Computed values

We ran r2SCAN+rVV10 on Ba6TeS4 (space group Cmcm) and found that its formation energy is -2.1 eV/atom.

We ran r2SCAN on intermetallic Fe5Ir (space group P4/mmm) and found that its lowest plasmon is 14.74 eV and its width of hyperbolic range is 0.00 eV.

When intermetallic Mg14MnZn (space group P-6m2) is calculated with r2SCAN + spin-orbit coupling, the orbital moments (spins along c, Mn) is 0.016 μB and the orbital moments (spins along a, Mn) is 0.016 μB.

We ran r2SCAN on YbRh6As4 (ytterbium rhodium arsenide) (space group P-6m2) and found that its lowest plasmon is 20.88 eV and its width of hyperbolic range is 0.00 eV.

When electrons in cubic La2O3 (space group Ia-3) is calculated with HSE06 + spin-orbit coupling, the Seebeck coefficient at 900 K (doping 1e+21 per cm³) is -61 μV/K.

We ran r2SCAN on gold-197 Mössbauer spectra of intermetallic RhAuSn4 (space group Pbam) and found that its quadrupole splitting (Au) is -1.36 mm/s, its field gradient Vzz (Au) is -12.8 ×10²¹ V/m² and its field gradient's asymmetry (Au) is 0.04.

When a disordered solid solution of Lu2Ru0.5Ti1.5O7 (space group Fd-3m) is calculated with r2SCAN, the mean sizes of spin moments in atomic spheres (Ru) is 1.20 μB.

We ran r2SCAN on Ta2NbWB4 (tantalum niobium tungsten boride) (space group Amm2) and found that its least unscreened plasma energy over polarisations is 4.76 eV and its lowest plasmon is 23.03 eV.

When intermetallic CaTaIr (space group P4/nmm) is calculated with r2SCAN, the field gradient Vzz (Ir) is -14.8 ×10²¹ V/m², the field gradient's asymmetry (Ir) is 0.00, the quadrupole coupling size (Ir) is 292 MHz and the highest NQR line (Ir) is 146 MHz.

When Sb at the Ge position in Al2Ge2O7 (space group C2/c) (under the most favorable growth conditions for the defect) is calculated with r2SCAN with HSE06 band edges, the formation energy with Fermi level in mid gap is 1.35 eV.

We ran r2SCAN + spin-orbit coupling on conduction electrons in Li2B2Se5 (space group C2/c) and found that its Seebeck coefficient at 300 K (doping 1e+21 per cm³) is -35 μV/K.

When BaPtIO6 (space group P312) is calculated with r2SCAN, the energy above hull is 114 meV/atom, the cohesive energy is 3.96 eV/atom, the density is 6.38 g/cm³ and the formation energy with spin-orbit coupling is -1.072 eV/atom.

We ran HSE06 on the B self-interstitial in cubic BAs (remark: further charges may be stable) and found that its transition level above valence band (+1/0) is 1.08 eV, its transition level below conduction band (+1/0) is 0.75 eV, its transition level above valence band (0/-1) is 1.20 eV and its transition level below conduction band (0/-1) is 0.63 eV.

We ran r2SCAN+rVV10 on AuIrBr4 (gold iridium bromide) (space group C2/c) and found that its field gradient Vzz (Au) is -36.7 ×10²¹ V/m², its field gradient's asymmetry (Au) is 0.04, its quadrupole coupling size (Au) is 485 MHz, its highest NQR line (Au) is 242 MHz, its field gradient Vzz (Ir) is 5.28 ×10²¹ V/m² and its field gradient's asymmetry (Ir) is 0.01.

When molybdenite (MoS2) (space group P63/mmc) is calculated with r2SCAN + spin-orbit coupling (remark: The undoped crystal's own electrons and holes change the coefficient by 10 μV/K or more up to 10¹⁸ per cm³ at 900 K, and the second set's often at heavier doping and lower temperature too. Those values hang on the gap, and on giving electrons and holes the same relaxation time. r2SCAN usually makes a gap too narrow. HSE06 gives these bands a gap of 1.46 eV), the undoped Seebeck coefficient (600 K) is -94 μV/K.

We ran HSE06 + spin-orbit coupling on conduction electrons in NaScSi2O6 (space group C2/c) (remark: The electrons are so heavy that they may hop rather than move in bands, which the calculation assumes) and found that its Seebeck coefficient at 900 K (doping 1e+18 per cm³) is -840 μV/K, its Seebeck coefficient at 900 K (doping 1e+19 per cm³) is -642 μV/K, its Seebeck coefficient at 900 K (doping 1e+20 per cm³) is -443 μV/K and its Seebeck coefficient at 900 K (doping 1e+21 per cm³) is -243 μV/K.

When P on C's site in 4H-SiC (space group P63mc) (site 2a at 0 0 0.19) is calculated with HSE06 (remark: further charges may be stable), the transition level above valence band (+1/0) is 3.09 eV. In the lab, SiC (4H, P63mc) shows a defect level below the conduction band of 93 meV (for P, 300 K, donor, cubic site).

When intermetallic Tb4Mg3Co2 (space group P2/m) is calculated with r2SCAN, the mean spins by Hirshfeld partitioning (Co) is 1.11 μB.

We ran r2SCAN on iridium-193 Mössbauer spectra of intermetallic Nb14RhIr (space group Cmmm) and found that its quadrupole splitting (Ir) is 3.86 mm/s, its field gradient Vzz (Ir) is 24.6 ×10²¹ V/m² and its field gradient's asymmetry (Ir) is 0.32.

When gold-197 Mössbauer spectra of intermetallic MgZr2Au2 (space group P4/mbm) is calculated with r2SCAN, the quadrupole splitting (Au) is 1.95 mm/s, the field gradient Vzz (Au) is 17.6 ×10²¹ V/m² and the field gradient's asymmetry (Au) is 0.51.

We ran r2SCAN with HSE06 band edges on Mg at the Sc position in Li2ScIO6 (space group R3) (at the chemical potentials of the host's decomposition phases) (remark: further charges may be stable) and found that its formation energy with Fermi level in mid gap is 0.30 eV.

When Sr2Ir2Ga2B (strontium iridium gallium boride) (space group C2/m) is calculated with r2SCAN, the quadrupole coupling size (Ir) is 179 MHz and the highest NQR line (Ir) is 91.9 MHz.

When the 197Au Mössbauer spectrum of Sr2Au2In (space group P4/mbm) is calculated with r2SCAN, the quadrupole splitting (Au) is 2.85 mm/s, the field gradient Vzz (Au) is 26.3 ×10²¹ V/m² and the field gradient's asymmetry (Au) is 0.38.

We ran HSE06 + spin-orbit coupling on GaTe (space group R-3m) and found that its undoped conductivity over relaxation time (a, 300 K) is 1.6e-06 ×10¹⁸ per Ω m s and its undoped conductivity over relaxation time (c, 300 K) is 3.4e-06 ×10¹⁸ per Ω m s.

When W on Hf's site in HfO2 (space group Pca21) is calculated with r2SCAN with HSE06 band edges (remark: further charges may be stable), the transition level below conduction band (0/-1) is 1.27 eV.

We ran r2SCAN on AuGeSiP3 (space group Cm) and found that its rms displacement along one axis at 298 K (Au) is 0.116 Å, its rms displacement along one axis at 298 K (Ge) is 0.084 Å, its rms displacement along one axis at 298 K (Si) is 0.083 Å and its rms displacement along one axis at 298 K (P) is 0.086 Å.

When TaVMn2Fe2Ge2 (space group P-4m2) is calculated with r2SCAN + spin-orbit coupling, the orbital moments (spins along [110], Mn) is 0.031 μB and the orbital moments (spins along [110], Fe) is 0.086 μB.

When intermetallic BaLa5 (space group P4/mmm) is calculated with r2SCAN, the magnetic moment is 0.0 μB/atom.

When intermetallic HfZrMnRu (space group P4mm) is calculated with r2SCAN + spin-orbit coupling, the orbital moments (spins along c, Hf) is -0.040 μB, the orbital moments (spins along c, Zr) is -0.009 μB, the orbital moments (spins along a, Hf) is -0.041 μB and the orbital moments (spins along a, Zr) is -0.023 μB.

When holes in ScAl3C3 (space group P63/mmc) is calculated with r2SCAN + spin-orbit coupling (remark: The undoped crystal's own electrons and holes change the coefficient by 10 μV/K or more up to 10¹⁹ per cm³ at 600 K and up to 10²⁰ at 900 K, and the second set's often at heavier doping and lower temperature too. Those values, of which some even have their sign reversed, hang on the gap, and on giving electrons and holes the same relaxation time. r2SCAN usually makes a gap too narrow. HSE06 gives these bands a gap of 0.74 eV), the Seebeck coefficient at 900 K (doping 1e+18 per cm³) is -39 μV/K and the Seebeck coefficient at 900 K (doping 1e+19 per cm³) is 43 μV/K.

We ran r2SCAN on CaPtGe (calcium platinum germanide) (space group Pnma) and found that its field gradient Vzz (Pt) is 19.8 ×10²¹ V/m² and its field gradient's asymmetry (Pt) is 0.27.

We ran r2SCAN on LaCeCu2O2S2 (space group P4mm) and found that its cohesive energy is 5.65 eV/atom and its density is 6.25 g/cm³.